compound  space group  case  method  remark  result
Fe<sub>2</sub>Pt<sub>2</sub>NiAuCu<sub>2</sub>  P-4m2, no. 115  1 + 1 superlattice  PBEsol+SOC  -  magnetization M 0.94 μB/atom
Fe<sub>2</sub>NiGa inverse Heusler alloy  -  -  TPSS  -  formation energy per atom -0.22 eV atom⁻¹
CoCuAuNi<sub>2</sub>  P4mm, no. 99  1 + 1 superlattice  DFT-LDA  -  theoretical E<sub>g</sub> 0.00 eV
Ti4Ga2GeC  P-6m2  2 + 2 superlattice  SevenNet-0 (machine-learned potential)  -  mean atomic volume 15.2 Å^3/atom
VCoSi<sub>2</sub>  P4/nmm, no. 129  -  GGA-PBEsol  -  theoretical E<sub>g</sub> 0.00 eV
CaLaCu2Si2Ge2  Amm2  1 + 1 superlattice  HISS  -  mean atomic volume 18.9 Å^3/atom
Ag<sub>2</sub>BiSb  Pmma, no. 51  1 + 1 superlattice  BLYP  -  formation energy per atom 0.17 eV atom⁻¹
BaSiGe  P2/m, no. 10  1 + 1 superlattice  HSE  doubtful: it includes the strain energy of another functional's geometry  formation energy per atom -0.45 eV atom⁻¹